First-principles data

- HfSSe (P1), Sb-for-Se substitution (site 1 of 5), sublattice concentration 1/10: TM (remark: doubtful: it includes the strain energy of another functional's geometry) substitutional energy 2.6 eV
- NiAgAl2 (P4/mmm), (110) surface, 12.3 Å film: LDA mean density of states in a window of roughly ±0.2 eV centred on EF 0.267 states/eV per atom
- TaNb₅C₃ (R3), neutral Nb-on-Ta antisite defect, 36-atom cell, μi = μi(pure element): PET-OMAD-S (machine-learned potential) formation energy E_f 0.2 eV
- (001)-oriented HfTiSi₂O₈ surface (Immm), d_slab = 9.6 Å: HSE06 surface formation energy 1.3 J/m^2